First-principles data

- Pd2SrP2 (space group I4/mmm, tetragonal), r2SCAN lattice parameters and atomic positions: DFT-PBEsol ρ₀λ product along a (constant mean free path approximation) 16.7 ×10⁻¹⁶ Ω m², ρ₀λ product along c (constant mean free path approximation) 10.0 ×10⁻¹⁶ Ω m², resistivity times electron mean free path (same λ for all states, from the directional mean of the conductivity) 13.7 ×10⁻¹⁶ Ω m²
- ZrAl3-type InPd3 (space group I4/mmm, tetragonal), r2SCAN lattice parameters and atomic positions: DFT (r2SCAN) ρ₀λ product along a (constant mean free path approximation) 29.4 ×10⁻¹⁶ Ω m², ρ₀λ product along c (constant mean free path approximation) 35.1 ×10⁻¹⁶ Ω m², resistivity times electron mean free path (same λ for all states, from the directional mean of the conductivity) 31.1 ×10⁻¹⁶ Ω m²